RPBE run on N₂ on clean Mo(110), coverage 0.89 per nm², intact finished: shortest bond length between an N atom of the adsorbate and an Mo atom of the surface = 2.09 Å
rev-vdW-DF2 run on N₂/MoSi₂(110) (tetragonal phase, Mo/Si-terminated) finished: closest N(ads)–Mo(surf) contact = 2.08 Å, N–N bond length in the adsorbate = 1.12 Å
rev-vdW-DF2 run on atomic N adsorbed on Mo/N-terminated β-Mo2N(001) finished: closest N(ads)–Mo(surf) contact = 2.12 Å